Computed values

α-Al2O3 [R-3c], Ga on Al's site next to a vacancy of O, charge -1, spin 1/2, about C1 symmetry, nucleus: O with 4 Al at 1.85 to 2.02 Å, 2.96 Å from the atom with the most spin
functional: DFT-HSE06
¹⁷O A-tensor eigenvalue of smallest magnitude: -37.2 MHz
intermediate-magnitude principal value of the ¹⁷O hyperfine tensor: -37.3 MHz
largest-magnitude principal value of the ¹⁷O hyperfine tensor: -54.6 MHz
core correction A_1c to the ¹⁷O Fermi-contact hyperfine coupling: 3.99 MHz

gas-phase oxidative-addition pathway from IrCl₃ + Si₂H₆ to Ir(SiH₃)₂Cl₃
functional: PW6B95-D3(BJ)//ωB97X-D3(BJ)
remark: the same calculation in ωB97M-V missed its lab check on transition metals' reaction enthalpies; a species has a lower, rearranged form; strong spin-orbit coupling is left out
molar reaction enthalpy Δ_rH at T = 298 K: -172.0 kJ mol⁻¹

CdTe, vacancy-vacancy pair (V_Te–V_Cd), in its lowest form at each charge
functional: DFT-HSE06
remark: not checked against measurements
algebraically smallest eigenvalue of P_ij, the elastic dipole tensor, in the 0 charge state (positive if the crystal expands): -1.3 eV
P_2 (q = 0), elastic dipole tensor eigenvalue with P_1 ≤ P_2 ≤ P_3 (positive for expansion): -0.1 eV
largest principal value of the elastic dipole tensor in charge state 0 (positive for lattice expansion): -0.1 eV

elementary step CHCHCHCHCCH* + O* → CHCHCCHCCH* + OH* on Ir(100)
functional: r2SCAN+rVV10//rev-vdW-DF2
remark: not checked against measurements
ΔE_rxn (species adsorbed separately): -0.21 eV